DFT results

amorphous 1:4:1 indium-gallium-zinc oxide, Ga atom (bonded to 4 O; to 5 O without the defect; 3.10 Å from the defect) at interstitial H (charge -1; as a hydroxyl; nearest metals Ga at 2.4 Å, Ga at 2.7 Å, In at 2.8 Å, In at 3.0 Å and Ga at 3.1 Å) / HSE06 on r2SCAN geometries (remark: such values missed their lab check; a learned potential made the glass; metals trap two of the electrons, and in HSE06 such forms are almost never as stable as charge +1) / ⁷¹Ga QCC (C_Q) 15.9 MHz